Computed values

We ran HSE12 on SnSiO<sub>4</sub> in P222<sub>1</sub> and found that its theoretical bandgap is 5.34 eV. We ran HSE06 on L11 PtCu in R-3m (+3% (11-20) biaxial strain) (remark: without LO-TO splitting) and found that its ω<sub>max</sub>(Γ) is 189 cm⁻¹. When Li<sub>2</sub>Al<sub>2</sub>Se<sub>3</sub>Te in C2 is calculated with r2SCAN, the total (electronic + ionic) dielectric constant is 7.3. When MnCu<sub>2</sub>Al Heusler alloy in Fm-3m is calculated with r²SCAN+SOC, the net magnetic moment μ is 0.96 μB per atom. Measurements on it find a saturation moment per atom of 1.02 μB (printed as average moment per Mn atom). When KAgO in P4/nmm is calculated with AFQMC, the cohesive energy per atom is 2.700 eV atom⁻¹. We ran r2SCAN on GeSi<sub>3</sub>C<sub>6</sub> in Cm and found that its N(E) within ~0.2 eV of E<sub>F</sub> is 0.142 states/eV per atom. When CuAgZnSiTe<sub>4</sub> in I-4 is calculated with r²SCAN+D4+SOC, the enthalpy of formation is -0.18 eV atom⁻¹. When W<sub>2</sub>SnS<sub>3</sub>Se<sub>3</sub> in Cm ((001) plane strained biaxially by +1.6%, remaining dimensions unchanged) is calculated with r²SCAN+D3(BJ), the lowest ω<sub>opt</sub>(Γ) (< 0 if imaginary) is 45.54 cm⁻¹.